r²SCAN+rVV10 gives C16H16NOP (P21) a mean C Bader volume of 10.7 Å3, a mean H Bader volume of 6.6 Å3, a mean P Bader volume of 28.8 Å3, a mean O Bader volume of 14.4 Å3 and a mean N Bader volume of 10.9 Å3.
r2SCAN meta-GGA predicts that orthorhombic Ti2VSbN (Cmcm, no. 63) (remark: metallic, and in good metals electrons carry most of the heat) has a bulk modulus divided by modulus of rigidity of 1.94, a longitudinal sound velocity vL of 6.12 km s⁻¹, a transverse sound velocity of 3.38 km s⁻¹, a Debye-averaged speed of sound of 3.76 km s⁻¹, a characteristic Debye temperature Θ of 459 K and a minimum lattice thermal conductivity of 1.2 W/m-K.